Calculated properties

We ran DFT (r2SCAN) on the Σ17 (530)[001] symmetric tilt boundary in bcc molybdenum containing titanium impurities (1.15 solute atoms per nm²) (remark: this method missed its lab check; the solute's site lies off the boundary plane) and found that its energy change on moving the solute from its most stable bulk Mo site to the most stable segregation site (negative if bound) is 0.08 eV.
When a C–Ta defect pair (C_O–Ta_Hf) in monoclinic hafnium(IV) oxide (in its lowest form at each charge) is calculated with DD-r2SCAN (remark: not checked against measurements), the Ω_rel for q = -1 with E_F at the valence-band maximum is 3.6 Å3, the relaxation volume in charge state -1 with the Fermi level at the conduction band minimum is 2.4 Å3, the dE_f/dε_∥ ((001) biaxial strain, tension positive, charge state -1, E_F = E_VBM) is -17 meV/% and the rate of change of formation energy with axial tensile strain, stress applied along [100] only, charge -1, electron chemical potential at the valence band maximum is -60 meV/%.
We ran r2SCAN on HSE06 geometries on a Ca–Fe defect pair (Ca_Ga–Fe_Ga) in hexagonal gallium mononitride (charge +1, spin 5/2, about Cs symmetry, nucleus: Ga with 4 N at 1.92 to 1.97 Å, 5.29 Å from the atom with the most spin) (remark: the ground state is unsure; the isotropic part lacks core polarization; in a test radical the isotropic part was over 25% off the all-electron value) and found that its A_iso(⁶⁹Ga) is -17.5 MHz and its b(⁶⁹Ga) (axial hf term, A∥ = a + 2b) is 0.55 MHz.
When cyclo[C(CH2CH2)CHCHCHCH]_ad + O_ad → cyclo[C(CH2CH)CHCHCHCH]_ad + OH_ad on the (100) surface of Ir is calculated with harmonic transition-state theory on RPBE//rev-vdW-DF2 (remark: a lower minimum lies just before the saddle), the base-10 logarithm of the per-site forward rate constant in s⁻¹ at 200 °C and unit coverages is 5.7, the base-10 logarithm of the per-site forward rate constant in s⁻¹ at 300 °C and unit coverages is 6.9 and the base-10 logarithm of the per-site forward rate constant in s⁻¹ at 400 °C and unit coverages is 7.7.
We ran ωB97M-V/SMD//B3LYP-D4 on the breaking of the Si-O bond in a cluster model of SiO2, Si(OH)F2-OSiH3, on reaction with H3PO4 in the aqueous phase (6 further explicit waters, etchant at 1 mol/L, associative path) (remark: this method missed its lab check) and found that its electronic energy of the pre-reaction complex with respect to the separated reactants is -46.7 kJ/mol, its electronic energy change from the separated reactants to the first transition state (forming the Si-O bond) is -36.9 kJ/mol, its electronic energy of the first intermediate (adduct) relative to the separated reactants is -55.5 kJ/mol, its electronic energy of the second saddle point (H transfer) relative to the separated-reactant asymptote is -15.6 kJ/mol, its electronic energy of the adduct intermediate IM2 with respect to the separated reactants is -15.9 kJ/mol and its third-step (Si–O bond scission) transition-state electronic energy relative to the reactants at infinite separation is -21.1 kJ/mol.
When In on Zn's site next to Li on Zn's site in zinc-blende ZnSe in F-43m (charge 0, Cs symmetry, atom: the defect's Li, with 4 Se as neighbours) is calculated with DFT (r2SCAN), the on-site force constant along the stiffest axis (all other atoms fixed) is 3.97 eV/Å², the self-force constant along the middle principal axis with the rest of the lattice frozen is 3.86 eV/Å² and the on-site force constant along the softest direction (all other atoms fixed) is 3.28 eV/Å².
When polar orthorhombic Hf0.5Zr0.5O2 (space group Pca2_1) with 12.5% of the cations replaced by Y and 6.25% by W (stress-free, one quasi-random Hf13Zr13Y4W2O64 cell) is calculated with r2SCAN+rVV10, the average Bader charge of Zr is 2.69 e.
When an O atom (bonded to 3 In; 2.76 Å from the defect) at an O vacancy (charge 0; the missing O was bonded to 1 In and 2 Ga; nearest metals In at 1.4 Å, Ga at 1.8 Å, Ga at 2.3 Å, In at 3.5 Å and In at 3.5 Å) in amorphous phase of In-Ga-Zn-O with 3:1:1 cation stoichiometry is calculated with HSE06 on r2SCAN geometries (remark: such values missed their lab check; a learned potential made the glass; it may ionize in a larger cell), the electric quadrupole coupling constant C_Q of the O-17 nucleus is 4.53 MHz.
When tmm adsorbed on Al-terminated NiAl(100) (tmm: trimethylenemethane) is calculated with rev-vdW-DF2 (remark: this method missed its lab check), the ΔE_f [CH4(g)/H2(g) reference] is 1.72 eV.
When interstitial H in cubic BAs in F-43m (net spin 0 μB at charge +1 and 1 μB at charge 0) is calculated with DFT (r2SCAN) (remark: from an extrapolated curve; such barriers missed their lab check, and real ones can be far lower), the classical electron trapping barrier from configuration-coordinate potential energy curves, defect charge +1 before capture is 0.62 eV.
When an O atom (in CH3O; bonded to C, and to 2 Zr of the surface) of reacted SiMe3(OMe) (split into C3H9Si (on O) and CH3O (on Zr)) on clean m-ZrO2(-111) (coverage 0.75 per nm²) is calculated with HSE06 ΔSCF on r2SCAN+rVV10 geometries (remark: not checked against measurements; other products may be lower), the core-level O 1s binding-energy shift (relative to O bonded to C and Si in gaseous SiMe3(OMe)) is -1.59 eV.
When W dissolved interstitially in a-SiCN:H with 21% H (mean over cells' lowest sites) is calculated with DD-PBE0 on r2SCAN geometries (remark: not checked against measurements; the glass is a bond-switching model; the guest binds to a flaw of the glass in some cells), the (3+/2+) CTL above the VBM is 0.87 eV, the (2+/+) CTL above the VBM is 1.07 eV and the (+/0) CTL above the VBM is 1.50 eV.
We ran LC-ωPBE-D3(BJ)/SMD//B3LYP-D4 on the aqueous cleavage of the Si-O bond of Si(SiH3)3-OH (a cluster model of silicon) by acid hydrolysis with H3O⁺ (3 further explicit waters, etchant at 1 mol/L, associative path) (remark: this method missed its lab check; probably too high, as the hydronium must stay beside the bond) and found that its G(reactant complex) − G(separated reactants) at 25 °C is 29.6 kJ/mol, its G(adduct intermediate) − G(separated reactants) at 25 °C is 73.6 kJ/mol and its product-complex free energy at 25 °C, referenced to the free reactants is 27.2 kJ/mol.
We ran DFT (r2SCAN) on (Mg, Ge)-codoped w-AlN with Mg on 12.5% and Ge on 12.5% of cation sites (stress-free, one quasi-random Al36Mg6Ge6N48 cell, uniform polarization reversal through the layered hexagonal structure) (remark: not checked against measurements) and found that its ferroelectric switching energy barrier is 244.9 meV per formula unit, its reaction energy of polarization switching, E_final − E_initial, without dopant rearrangement is -3.3 meV per formula unit and its spontaneous polarization P_s (half the switched charge along c) is 132.8 μC/cm2.
When Ga-site-doped GaSb (F-43m) with 5.5×10²⁰ Hg atoms per cm³ (3.12% of that sublattice) (periodic array of neutral dopants, at the undoped r2SCAN+rVV10 lattice, no spin-orbit coupling) is calculated with TASK on r2SCAN geometries (remark: not checked against measurements), the conduction band energy at the L point with respect to the CBM in the pristine host is 0.225 eV, the L-valley energy shift with respect to the CB edge due to doping is -0.001 eV, the energy separation of the Δ valley at 0.81 ΓX from the conduction band edge in the undoped material is 0.684 eV and the shift in CB valley position relative to E_C after doping, at 0.81 of the distance from the zone center to X is -0.002 eV.
We ran TASK on H_i near SiO2/4H-SiC on the polar (0001) and (0001̄) faces (model 3) (3.1 Å into the amorphous SiO2 from interface 1, the Si face, (0001), of 4H-SiC against SiO2, bonded to 1 O at charge +1, bonded to 1 Si at charge -1) (remark: one site in one model; its depth differs with its charge; the same calculation in HSE06 missed its lab check) and found that its defect level (+1/-1) above E_V of 4H-SiC is 1.29 eV.
When the abstraction reaction Zn(C2H5)2 + Cl → Zn(CH3CH)(C2H5) + HCl in the gas phase is calculated with ωB97X-D3(BJ), the molar reaction entropy Δ_rS at T = 298 K and p = 1 bar is 38.6 J/(mol K) and the ZPE correction to ΔH_rxn is -17.0 kJ/mol.
When an extra Ge atom in organosilicate glass (SiCOH), CH2 bridge fraction 25% (charge 0, mean over cells' lowest sites) is calculated with PBEsol on r2SCAN geometries (remark: not checked against measurements; the glass is a bond-switching model), the solution energy with respect to elemental bulk Ge is 2.07 eV and the solution energy with a gas-phase Ge atom as reference is -2.08 eV.
When an Ir-for-Al substitution (Ir_Al) in ordered In0.25Al0.75P in P-43m (an ordered alloy) is calculated with DD-RSH-CAM, the zero-phonon line for electron capture in charge state +1 is 1.65 eV, the Franck-Condon shift d_FC for capture of an electron by a center of charge +1 is 0.16 eV, the mean phonon energy ħω for electron capture at q = +1 is 35 meV, the lower bound to the Huang-Rhys S factor for electron capture at a centre in charge state +1 is 4.5, the classical barrier for nonradiative electron capture in the +1 charge state is 3.43 eV and the luminescence band maximum for radiative capture of an electron by the defect with charge +1 is 1.49 eV.
We ran harmonic transition-state theory on RPBE//rev-vdW-DF2 on the reaction Ru(CH3)Cp(CO)2* → Ru(CH3)Cp(CO)* + CO* on Ru(0001) precovered with 7.5 NH per nm² (1.59 nm² cell) (remark: the layer has a lower arrangement that the search missed; may be too fast, as any rise to the separated fragments isn't counted; the reactant is unbound in this method, so this means little) and found that its log10 k_f(200 °C) in s⁻¹ is 11.2, its log10 k_f(300 °C) in s⁻¹ is 11.5 and its log10 k_f(400 °C) in s⁻¹ is 11.7.
When a Ga vacancy near the interface of Si3N4 on the polar faces of Al0.25Ga0.75N (0.7 Å into the Al0.25Ga0.75N from interface 1, the metal face, (0001), of Al0.25Ga0.75N against Si3N4, at a site bonded to 4 N) is calculated with hybrid DFT (HSE06) (remark: one site in one model; a metastable level; includes a wider rearrangement of the stack; not converged with the cell's size; this method missed its lab check), the defect transition level (+3/+2) above E_V of Al0.25Ga0.75N is 1.10 eV, the trap depth below the Al0.25Ga0.75N conduction band edge, +3/+2 transition is 2.62 eV, the (+3/+2) charge transition level above the a-Si3N4 VBM is 0.36 eV and the CTL (+3/+2) depth below the a-Si3N4 CBM is 4.09 eV.
We ran G0W0@ωB97X-D3(BJ)//ωB97X-D3(BJ) on gaseous IrMeF (name: fluoro(methyl)iridium) (remark: not checked against measurements; a ground state's spin is unsure) and found that its electron binding energy of occupied level 7, numbered downward from the highest with degenerate levels taken together is 10.5 eV, its electron binding energy of occupied level 8, numbered downward from the highest with degenerate levels taken together is 12.4 eV, its electron binding energy of occupied level 9, numbered downward from the highest with degenerate levels taken together is 14.0 eV, its electron binding energy of occupied level 10, numbered downward from the highest with degenerate levels taken together is 14.2 eV, its electron binding energy of occupied level 11, numbered downward from the highest with degenerate levels taken together is 14.4 eV and its electron binding energy of occupied level 12, numbered downward from the highest with degenerate levels taken together is 15.8 eV.
When decohesion at a (001) layer of selenium atoms substituting for silicon in moly disilicide in I4/mmm (C11b structure, 2.44 Se per nm² or 1 per 4 primitive cells of the plane, neutral cell, cut between atomic planes 1.33 Å apart, with Si outermost on both sides) is calculated with PBEsol on rescaled r2SCAN geometries (remark: not checked against measurements), the change in relaxed work of separation per Se atom (bulk-to-surface segregation energy, negative if embrittling) is -2.70 eV, the relaxed (W_sep − W_sep,pure)/W_sep,pure is -20.1 % and the relaxed work of separation W_sep (both surfaces combined) is 4.21 J/m^2.
We ran LC-ωPBE-D3(BJ)/SMD//B3LYP-D4 on the aqueous cleavage of the Si-O bond of Si(OH)3-OAs(OH)2 (a cluster model of arsenic-doped oxide) by HF2⁻ with NH4⁺ (3 further explicit waters, etchant at 1 mol/L, its parts already together, associative path) (remark: this method missed its lab check) and found that its G(reactant complex) − G(separated reactants) at 25 °C is 16.6 kJ/mol, its Gibbs free energy of the first transition state (Si-F bond formation) relative to the separated reactants at 25 °C is 45.5 kJ/mol, its relative free energy ΔG of the adduct IM1 at 25 °C (separated reactants taken as zero) is 28.8 kJ/mol, its G(TS2) − G(separated reactants) for H transfer at 25 °C is 37.5 kJ/mol, its second-intermediate free energy referenced to the free reactants (adduct, 25 °C) is 38.4 kJ/mol and its product-complex free energy at 25 °C, referenced to the free reactants is 2.0 kJ/mol.